First-principles data

TASK gives interstitial-type O defect near the boundary of non-crystalline Al<sub>2</sub>O<sub>3</sub> on non-crystalline SiO<sub>2</sub> (z = 0.9 Å into a-Al<sub>2</sub>O<sub>3</sub> (z = 0 at interface 2), nearest bonded atoms 4 Al at q = +2 and 4 Al at q = -2) (remark: one site in one model; shallow levels aren't counted; a charge that is stable in HSE06 wasn't tried in r2SCAN; the defect moves or rebonds away from this site) a stable charge state q at E<sub>F</sub> = E<sub>V</sub> (amorphous Al<sub>2</sub>O<sub>3</sub>) of 0.00 e and a charge state of lowest formation energy at the conduction band minimum of amorphous Al<sub>2</sub>O<sub>3</sub> of -2 e.